| Crystal | Symmetry | Case | Theory | Remark | Result |
|---|---|---|---|---|---|
| ZrIr₂As₂ | I4/mmm, tetragonal | - | HSE | without LO-TO splitting | maximum zone-center phonon frequency (no LO-TO splitting) 300 cm^-1 |
| Ca₃In₂O₆ | I4/mmm, tetragonal | at 6 GPa | r2SCAN+SOC | - | cell volume per atom 13.8 A^3/atom |
| Rb₂CdThSe₄ | P2/m, monoclinic | - | r²SCAN | - | total (electronic + ionic) dielectric constant 15.3 |
| GeSi5 | Imm2 | - | SCAN+rVV10 | - | heat of formation 0.01 eV per atom |